* VSe₅ (Cmcm), two-dimensional (2D) nanosheet, number of layers: 2: r2SCAN+D3(BJ) (remark: doubtful: the k-mesh, or the interpolation on it, may be too coarse) D(E) averaged from about 0.2 eV below to about 0.2 eV above E_F 0.088 states/eV per atom
* Fe₂PtNi(112̄0) surface (R3̄m), film thickness 5.2 Å: HSE D(E) averaged from about 0.2 eV below to about 0.2 eV above E_F 0.326 states/eV per atom, spin polarization ratio near the Fermi energy 1.53 %, maximum site-projected spin moment 3.380 μ_B
* BaY2Ag3 (P4/mmm), (110) surface, 5.2 Å film: GGA-PBEsol (remark: doubtful) D(E) averaged from about 0.2 eV below to about 0.2 eV above E_F 1.121 states/eV per atom
* Hf2In5, (100) film, about 10 Å thick, with Mg for the outermost In: r²SCAN D(E) averaged from about 0.2 eV below to about 0.2 eV above E_F 0.707 states/eV per atom
* NiAs-type aluminium phosphide(101̄0) surface, film thickness 18.6 Å: r²SCAN D(E) averaged from about 0.2 eV below to about 0.2 eV above E_F 0.149 states/eV per atom
* AgGeSeS₂ (C2/m), two-dimensional (2D) nanosheet, number of layers: 2: HSE06+D3(BJ) D(E) averaged from about 0.2 eV below to about 0.2 eV above E_F 0.521 states/eV per atom
* TaNbN(001) surface (P2₁/m), film thickness 10.8 Å: optB88-vdW D(E) averaged from about 0.2 eV below to about 0.2 eV above E_F 0.766 states/eV per atom
* TiRu₃Al₂ (P4/mmm): DFT-LDA D(E) averaged from about 0.2 eV below to about 0.2 eV above E_F 0.666 states/eV per atom
* La5Ag3 (P4/mmm), (110) surface, 5.3 Å film: HSEsol D(E) averaged from about 0.2 eV below to about 0.2 eV above E_F 1.032 states/eV per atom
* WN (tungsten mononitride) (Pm3̄m), (110)-oriented surface, film thickness 12.5 Å: HSE D(E) averaged from about 0.2 eV below to about 0.2 eV above E_F 0.330 states/eV per atom
* Sc₃Ir₂Ga₄(100) surface (C2/m), film thickness 8.5 Å: GGA-PBEsol D(E) averaged from about 0.2 eV below to about 0.2 eV above E_F 0.681 states/eV per atom
* Sc₂PTe₂ (R3̄m), two-dimensional (2D) nanosheet, 1L: r2SCAN-L D(E) averaged from about 0.2 eV below to about 0.2 eV above E_F 0.497 states/eV per atom